DFT results

tetragonal AgRuO4 (I41/a, tetragonal), (101) surface, O-terminated, with O, Ru, O, O and Ag beneath by DFT (r2SCAN) → isotropic part of the surface stress tensor (positive for tension) -0.2 N/m
orthorhombic InAsS3 (Cmc21, orthorhombic), nitrogen atom occupying a sulfur lattice site, 4a site at (0, 0.08, 0.34) by hybrid DFT (HSE06) (remark: further charges may be stable) → (1+/1-) defect level above the top of the valence band 0.08 eV, (1+/1-) defect level below the bottom of the conduction band 1.42 eV
Cu2Al2Te3S (C2), (001) surface, ending in Cu over Te, from the bulk band edges by r2SCAN+rVV10 → ionization potential 4.94 eV
rhombohedral Ag6CoF12 (R-3, rhombohedral) by DFT (r2SCAN) → formation energy per atom -1.47 eV per atom
KNOF2 (Pnma), (001) surface, ending in O over K by DFT (r2SCAN) → outward displacement of the outermost O atoms relative to the slab centre 0.04 Å
cuprite Cu2O, chlorine atom occupying an oxygen lattice site complexed with a zinc atom occupying a copper lattice site by hybrid DFT (HSE06) → pair binding energy (positive means attraction) for E_F at midgap 0.51 eV, pair binding energy (positive means attraction) for neutral defects 1.25 eV
ZnAlGaO4 (Fd-3m, cubic), configurationally random alloy by DFT (r2SCAN) → mixing enthalpy 6.1 meV per atom, Ω (regular solution model) 0.085 eV per shared site, density 5.44 g/cm3, excess volume relative to Vegard's law 0.1 %
monoclinic Ca2W3O8 (Cm, monoclinic), (22-3) surface, terminated by WO2 (out of Ca2W3O8), with Ca2W2O6 (out of Ca2W3O8) and Ca2W3O8 beneath, from the bulk band edges by r2SCAN+U → ionization potential 4.50 eV